Calculated properties

compound & case & theory & remark & transition-state interatomic distance of the Cu–O bond broken in the reaction, smaller of two values [angstrom] & transition-state interatomic distance of the Cu–O bond broken in the reaction, larger of two values [angstrom] & lower limit of the transition-state imaginary frequency [cm-1] \\
\hline
clean Co(0001) & reaction Cu(acac)2 → Cu(acac)* + acac* (dissociative adsorption), 0.84 nm² simulation cell & r2SCAN+rVV10 & crowded by its periodic images; the saddle covers only a later part of the step & 2.18 & 2.33 & 33 \\